[DFT-r2SCAN] tetragonal BeCo₄Ti₂Si [#141]: largest atomic moment = 1.03 μB, magnetisation = 0.00 T, size of the spin polarisation at Fermi level = 0.00 %, lead of parallel spins over the best other order = -17 meV per magnetic atom
[r2SCAN+U] monoclinic Li₃CrP₂O₈ [#12]: largest atomic moment = 2.45 μB, magnetisation = 0.00 T, lead of parallel spins over the best other order = -2 meV per magnetic atom
[DFT-HSE06] monoclinic FeCa₉O₁₀ [#12]: largest atomic moment = 3.51 μB, magnetisation = 0.17 T, lead of parallel spins over the best other order = 0.0 meV per magnetic atom
[DFT-r2SCAN] La3Co8 [Im-3m]: largest atomic moment = 1.90 μB, magnetisation = 0.74 T, size of the spin polarisation at Fermi level = 47 %, lead of parallel spins over the best other order = 49 meV per magnetic atom
[DFT-r2SCAN] cubic Cu₆PdMn [#225]: largest atomic moment = 3.98 μB, magnetisation = 0.52 T, size of the spin polarisation at Fermi level = 48 %, lead of parallel spins over the best other order = 9 meV per magnetic atom
[DFT-r2SCAN] monoclinic Fe₂SrO₄ [#14]: largest atomic moment = 3.49 μB, magnetisation = 0.00 T, lead of parallel spins over the best other order = -433 meV per magnetic atom
[DFT-r2SCAN] monoclinic VO₂ [#12]: largest atomic moment = 0.87 μB, magnetisation = 0.38 T, lead of parallel spins over the best other order = 13 meV per magnetic atom
[r2SCAN+U] cubic CdCu₃Si₄O₁₂ [#204] (remark: the magnetic order is undecided): largest atomic moment = 0.71 μB, magnetisation = 0.21 T, lead of parallel spins over the best other order = 0.0 meV per magnetic atom
[DFT-r2SCAN] tetragonal Zn₂Be₅Cu₂Ni₅ [#99]: largest atomic moment = 0.10 μB, magnetisation = 0.01 T, size of the spin polarisation at Fermi level = 7 %
[r2SCAN+U] CaMn(CO3)2 [P-3]: largest atomic moment = 4.29 μB, magnetisation = 0.00 T, lead of parallel spins over the best other order = -6 meV per magnetic atom
[DFT-r2SCAN] tetragonal BeCoFe [#107]: largest atomic moment = 2.86 μB, magnetisation = 1.67 T, size of the spin polarisation at Fermi level = 53 %, lead of parallel spins over the best other order = 53 meV per magnetic atom
[r2SCAN+U] orthorhombic AlFeF₅ [#71]: largest atomic moment = 3.42 μB, magnetisation = 0.00 T, lead of parallel spins over the best other order = -1 meV per magnetic atom
[DFT-r2SCAN] tetragonal GaCoLi₂ [#119]: largest atomic moment = 1.77 μB, magnetisation = 0.00 T, size of the spin polarisation at Fermi level = 0.00 %, lead of parallel spins over the best other order = -113 meV per magnetic atom
[r2SCAN+U] trigonal Nb₆Mn₃O₁₁ [#164] (remark: the magnetic order is undecided): largest atomic moment = 4.21 μB, magnetisation = 0.00 T, lead of parallel spins over the best other order = -29 meV per magnetic atom
[DFT-r2SCAN] monoclinic PdNi₂AgO₄ [#12]: largest atomic moment = 0.93 μB, magnetisation = 0.00 T, size of the spin polarisation at Fermi level = 0.00 %, lead of parallel spins over the best other order = -17 meV per magnetic atom
[r2SCAN+U] orthorhombic VMg₂O₃ [#71]: largest atomic moment = 2.18 μB, magnetisation = 0.00 T, lead of parallel spins over the best other order = -173 meV per magnetic atom
[DFT-r2SCAN] cubic IrBiK₂O₆ [#225]: largest atomic moment = 0.78 μB, magnetisation = 0.16 T, size of the spin polarisation at Fermi level = 93 %, lead of parallel spins over the best other order = 31 meV per magnetic atom
[r2SCAN+U] Cu(IO3)2 [P21]: largest atomic moment = 0.74 μB, magnetisation = 0.00 T, lead of parallel spins over the best other order = -1 meV per magnetic atom
[DFT-r2SCAN] hexagonal V₃P₂S [#194]: largest atomic moment = 1.39 μB, magnetisation = 0.00 T, size of the spin polarisation at Fermi level = 0.00 %, lead of parallel spins over the best other order = -84 meV per magnetic atom
[r2SCAN+U] rhombohedral Pd₃Ni₂O₈ [#166]: largest atomic moment = 1.70 μB, magnetisation = 0.00 T, lead of parallel spins over the best other order = -78 meV per magnetic atom
[r2SCAN+rVV10] Ni2TeS3 [P21]: largest atomic moment = 1.24 μB, magnetisation = 0.01 T, size of the spin polarisation at Fermi level = 1 %
[DFT-r2SCAN] LaRh3O6 [Cmmm]: largest atomic moment = 0.71 μB, magnetisation = 0.00 T, size of the spin polarisation at Fermi level = 0.00 %, lead of parallel spins over the best other order = -8 meV per magnetic atom
[DFT-r2SCAN] Li3Mn3Sn2 [Cmmm]: largest atomic moment = 4.05 μB, magnetisation = 0.00 T, size of the spin polarisation at Fermi level = 0.00 %, lead of parallel spins over the best other order = -84.6 meV per magnetic atom
[r2SCAN+rVV10] B2 CoHf: largest atomic moment = 1.42 μB, magnetisation = 0.36 T, size of the spin polarisation at Fermi level = 63 %, lead of parallel spins over the best other order = 34 meV per magnetic atom